DFT results

[ωB97M-V//ωB97X-D3(BJ)] gas-phase dissociation RuCpH(CO)2⁻ → RuH(CO)2 + Cp⁻ (remark: not checked against measurements; the ion is at best metastable; a dipole-bound anion wouldn't show in this basis): dissociation energy at 0 K = 2.66 eV
[ωB97M-V//ωB97X-D3(BJ)] gas-phase dissociation Si(iPr)3⁺ → Si(iPr)2 + iPr⁺ (remark: not checked against measurements): dissociation energy at 0 K = 3.75 eV
[ωB97M-V//ωB97X-D3(BJ)] gas-phase dissociation Bi(NMe2)⁻ → Bi⁻ + NMe2 (remark: not checked against measurements): dissociation energy at 0 K = 1.54 eV
[ωB97M-V//ωB97X-D3(BJ)] gas-phase fragmentation of the loose ion–neutral complex CH2FCHF⁻ to H⁻ + CH2FCF, parent molecule: 1,2-difluoroethyl radical (remark: not checked against measurements): dissociation energy at 0 K = 5.09 eV
[ωB97M-V//ωB97X-D3(BJ)] gas-phase dissociation Sn(NHMe)(NEtMe)⁻ → Sn(NEtMe)⁻ + NHMe (remark: not checked against measurements): dissociation energy at 0 K = 2.53 eV
[ωB97M-V//ωB97X-D3(BJ)] gas-phase dissociation CCl3O⁺ (in loosely held pieces) → CCl3 + O⁺, parent molecule: trichloromethoxy radical (remark: not checked against measurements; unsure, as CCSD(T) disagrees): dissociation energy at 0 K = 9.29 eV
[ωB97M-V//ωB97X-D3(BJ)] gas-phase dissociation Co(OMe)2⁺ → Co(OMe)⁺ + OCH3 (remark: not checked against measurements): dissociation energy at 0 K = 2.77 eV
[ωB97M-V//ωB97X-D3(BJ)] gas-phase dissociation SnEt2⁻ → SnEt⁻ + C2H5 (remark: not checked against measurements): dissociation energy at 0 K = 2.07 eV